| compound | symmetry | case | functional | remark | result | experiment |
|---|---|---|---|---|---|---|
| K4Au4SeS3 | Pm | - | r²SCAN+SOC | - | V/N 31.5 Å^3/atom | - |
| cubic perovskite CsHgF3 | Pm-3m | -3.6% biaxial strain in the (111) plane, other dimensions held | GLLB-SC | doubtful | harmonic average of the effective mass of holes over crystal directions 0.893 mₑ | - |
| BrCa4IN2 | No. 166 | - | TM | - | electron effective mass m* 0.55 mₑ | - |
| AlBGa2P4 | No. 121 | - | r2SCAN | - | cell parameter a 5.255 Å; lattice parameter c 10.35 Å; density 3.500 g/cm³; mean nearest-neighbor separation 2.146 Å | - |
| ClH2HgN | No. 51 | ε_[010] = -1%, uniaxial | r²SCAN+D3(BJ) | - | V/N 15.0 Å^3/atom | - |
| Zr3RhIn3Ge2 | P-62m | - | PBEsol | - | formation energy -0.49 eV/atom | - |
| Br6CsSb | No. 148 | - | PET-OMat-S (machine-learned potential) | - | V/N 41.2 Å^3/atom | - |
| Zr2MoAg | P4/mmm | - | PBEsol | - | bulk modulus B 133 GPa | - |
| CuMg4Rh | No. 123 | - | PBEsol | - | stiffness matrix element C33 66.11 GPa; stiffness matrix element C44 61.40 GPa; Drude ħω_p (rms average over x, y and z) 5.946 eV; ωp (basal plane) 6.167 eV; unscreened plasma frequency along c 5.476 eV; mean ρ0 × λ over crystal directions 13.00 10⁻¹⁶ Ω m² | - |
| BMgPdRh2 | No. 123 | - | r2SCAN | - | formation energy -0.43 eV/atom | - |
| Mg3S5Se2Zn4 | No. 160 | - | sX-LDA | - | calculated bandgap 2.58 eV | - |
| B4N2AsP | Pm | - | GFN1-xTB (tight binding) | - | polycrystalline transverse sound velocity 6.540 km/s; Debye temperature derived from elastic moduli 1026 K | - |
| germanium diselenide (GeSe2) | No. 60 | - | HISS | doubtful | calculated bandgap 0.26 eV | GeSe2 (amorphous): optical gap 2.2 eV (optical absorption) |
| HfN3NbRu | No. 149 | - | LDA | doubtful: it includes the strain energy of another functional's geometry | formation energy -1.31 eV/atom | - |
| HfIrRuTl | No. 216 | - | LDA | - | calculated bandgap 0.00 eV | - |
| MgCdGe2P3As | P1 | +4.5% uniaxial strain along [010] | r2SCAN | - | calculated bandgap 1.33 eV | - |
| AgLiSi2Sr | No. 119 | - | SevenNet-l3i5 (machine-learned potential) | - | G_Hill 25.18 GPa; modulus of elasticity (Hill average) 64.98 GPa; stiffness matrix element C11 79.54 GPa; stiffness matrix element C12 27.00 GPa; stiffness matrix element C13 42.44 GPa; stiffness matrix element C33 86.33 GPa | - |
| GaRh2V | No. 225 | - | PET-OMat-S (machine-learned potential) | - | wavenumber of the lowest-lying optical phonon at the Brillouin zone centre (negative if imaginary) 119.4 cm-1 | - |
| CN3NbW3 | No. 25 | - | PBEsol | - | Debye temperature derived from elastic moduli 615.7 K | - |
| AlIrNbTi | No. 216 | same cell size and shape as NbIrCuAl | r2SCAN | - | wavenumber of the lowest-lying optical phonon at the Brillouin zone centre (negative if imaginary) 197.9 cm-1 | - |
| NiRh5 | No. 187 | - | HSE06 | doubtful: it includes the strain energy of another functional's geometry | formation energy -0.02 eV/atom | - |
| Mg2ScPd3 | P4/mmm | - | HSE06 | - | bulk modulus B 101 GPa | - |
| AlC2Ta2Zr | No. 186 | - | MACE-MPA-0 (machine-learned potential) | - | bulk modulus B 201 GPa | - |
| LaCuAs | P-6m2 | - | HSE06 | doubtful: it includes the strain energy of another functional's geometry | formation energy -1.08 eV/atom | - |
| CuAu-ordered GaInP2 | No. 115 | ε_[001] = +1%, uniaxial | DD-r²SCANH | - | calculated lowest direct bandgap 1.773 eV | unstrained Ga0.5In0.5P (alloy, F-43m): band gap 1.9 eV (298 K, direct, random alloy (disordered Ga/In)) |
| AuSbSn2 | No. 166 | +3% (0001) biaxial strain | AM05 | without LO-TO splitting | highest phonon wavenumber at q = 0 (without LO–TO splitting) 119 cm-1 | - |
| Au2Ga2HfIr2Ti | No. 115 | - | PBEsol | - | V/N 15.7 Å^3/atom | - |
| Ga2Al3P2N3 | R3m | - | PBEsol | without LO-TO splitting | highest phonon wavenumber at q = 0 (without LO–TO splitting) 712 cm-1 | - |
| CdSeTe2Zn2 | No. 3 | - | SCAN+rVV10 | - | calculated lowest direct bandgap 0.731 eV | - |
| Al2AsIn3N2P2 | No. 8 | - | vdW-DF-cx | - | V/N 19.6 Å^3/atom | - |
| HfIrPtNi | Pmmm | on the lattice of TiIrPtNi | rMS-RPBEl | - | calculated bandgap 0.00 eV | - |
| Ga2Pt2Zn | No. 164 | - | rev-vdW-DF2 | - | average DOS within approximately ±0.2 eV of the Fermi level 0.298 states/eV per atom | - |